DFT results

InGaSbAs(11-20) (R3m, rhombohedral), thickness t = 4.3 Å / DFT (PBEsol) / specific surface energy: 0.45 J/m²